DFT results

formula, symmetry, case, functional, remark, result
TiMoCS, P6̄m2, -, r²SCAN, -, N(E) within ~0.4 eV of E_F 0.460 states/eV per atom
WMoAl₁₀, P312, "neutral W-on-Al antisite defect (site 4 of 5), calculated in a cell of 36 atoms", GGA-PBEsol, -, N(E) within ~0.4 eV of E_F 0.292 states/eV per atom
alpha-Ga, -, "Cd at a substitutional site, sublattice concentration 1/32", GGA-PBEsol, -, N(E) within ~0.4 eV of E_F 0.225 states/eV per atom
SnGe₃, P6₃mc, "neutral Ge-site vacancy (next to 3 Ge and 1 Sn), calculated in a cell of 32 atoms", rSCAN, -, N(E) within ~0.4 eV of E_F 0.218 states/eV per atom
TiMoTe4, P-6m2, -, GGA-PBE, -, N(E) within ~0.4 eV of E_F 0.417 states/eV per atom
SnSiGe2, P3m1, "Al substituting for Sn, 1 in 9", GGA-PBEsol, -, N(E) within ~0.4 eV of E_F 0.108 states/eV per atom
TiW₂MoSe₄Te₃S, Pm, -, PBE+D3(BJ), -, N(E) within ~0.4 eV of E_F 0.334 states/eV per atom
YCo₂B₂, I4/mmm, "Pd dopant on a Co site, sublattice concentration 1/10", GGA-PBE, -, N(E) within ~0.4 eV of E_F 0.383 states/eV per atom
HfTiZrSe4Te2, Cm, -, r²SCAN, -, N(E) within ~0.4 eV of E_F 0.203 states/eV per atom
TlPb, R3̄m, "Ga dopant on a Tl site, with 25% gallium", PW91, -, N(E) within ~0.4 eV of E_F 0.439 states/eV per atom
Heusler NbRu₂Al, -, "Ti dopant on a Nb site, sublattice concentration 1/8", GGA-PBEsol, doubtful, N(E) within ~0.4 eV of E_F 0.186 states/eV per atom
Ba₂YCu₃O₈, P4/mmm, "Eu dopant on a Ba site, sublattice concentration 1/4", GGA-PBE, -, N(E) within ~0.4 eV of E_F 0.549 states/eV per atom; spin polarization near the Fermi level 33.10 %; M_tot per cell 5.812 μB; largest atomic spin magnetic moment 6.127 μB
SnAs, I4/mmm, -, PBEsol+D3, -, N(E) within ~0.4 eV of E_F 0.391 states/eV per atom
HfTaNb₂C₄, Cmmm, "O dopant on a C site (next to 2 Hf, 2 Nb and 2 Ta), with 12.5% oxygen", r²SCAN, -, N(E) within ~0.4 eV of E_F 0.270 states/eV per atom
Rh₅PtB₆, R32, "neutral Rh-site vacancy (site 1 of 2), calculated in a cell of 24 atoms", GGA-PBE, -, N(E) within ~0.4 eV of E_F 0.305 states/eV per atom
CoNiCu, P3m1, "neutral Ni-site vacancy, calculated in a cell of 27 atoms", rSCAN, -, N(E) within ~0.4 eV of E_F 0.880 states/eV per atom; spin polarization near the Fermi level -66.26 %; M_tot per cell 22.28 μB; largest atomic spin magnetic moment 2.011 μB
MnFe₃, P6̄m2, "neutral Fe-site vacancy (next to 12 Fe), calculated in a cell of 36 atoms", r²SCAN, -, N(E) within ~0.4 eV of E_F 1.213 states/eV per atom
Ti₂W₂AlC₃, P3m1, "Ge dopant on an Al site (next to 6 Al and 6 Ti), with 16.7% germanium", GGA-PBE, -, N(E) within ~0.4 eV of E_F 0.311 states/eV per atom
Pt₄SSe₇, Pm, -, vdW-DF-cx, -, N(E) within ~0.4 eV of E_F 0.249 states/eV per atom
CaIn₂Si₂, P2, "Sb dopant on a Si site (5-fold site), sublattice concentration 1/12", GGA-PBEsol, -, N(E) within ~0.4 eV of E_F 0.209 states/eV per atom
Ag, -, "Au at a substitutional site, sublattice concentration 1/27", r²SCAN+SOC, doubtful, N(E) within ~0.4 eV of E_F 0.308 states/eV per atom
LuYIr₆BC₃, P6̄m2, -, GGA-PBE, -, N(E) within ~0.4 eV of E_F 0.402 states/eV per atom
Ti₂Ta₂NbVC₆, Amm2, "neutral C-site vacancy (site 5 of 6), calculated in a cell of 24 atoms", GGA-PBEsol, doubtful: it relaxed to a cell whose proportions differ from the given one's by over 8%, N(E) within ~0.4 eV of E_F 0.390 states/eV per atom
Sc₂PCl₃, P4/mmm, -, r²SCAN, doubtful, N(E) within ~0.4 eV of E_F 0.234 states/eV per atom
LaBC, I4mm, -, optB88-vdW, -, N(E) within ~0.4 eV of E_F 0.408 states/eV per atom
rutile IrO₂, -, "P dopant on an O site, sublattice concentration 1/16", GGA-PBE, -, N(E) within ~0.4 eV of E_F 0.456 states/eV per atom
HfTi5N6, P-1, "Nb substituting for Ti (site 1 of 3), 1 in 15", r²SCAN, -, N(E) within ~0.4 eV of E_F 0.393 states/eV per atom
AuAl, P2₁/m, -, DFT-LDA, -, N(E) within ~0.4 eV of E_F 0.260 states/eV per atom
Hf₄ZrCN₄, Cm, "neutral Hf-site vacancy (site 2 of 4), calculated in a cell of 30 atoms", GGA-PBE, -, N(E) within ~0.4 eV of E_F 0.235 states/eV per atom
Mn₃Co₃Pt₂, P4mm, -, DFT-LDA, not the ground state, N(E) within ~0.4 eV of E_F 1.473 states/eV per atom; spin polarization near the Fermi level -13.03 %; largest atomic spin magnetic moment 3.124 μB
Pd4SiGe3, I4mm, -, DFT-LDA, -, N(E) within ~0.4 eV of E_F 0.260 states/eV per atom
TiCo4Al, F-43m, -, GGA-PBEsol, -, N(E) within ~0.4 eV of E_F 1.313 states/eV per atom